When Ba$_{6}$Sr$_{2}$CaZn$_{3}$ (space group Cmm2, #35) is calculated with WC (remark: doubtful: it includes the strain energy of another functional's geometry), the mixing energy relative to Ba$_{2}$SrZn and Ba$_{2}$CaZn in the P4mm structure is 1.374 meV/atom.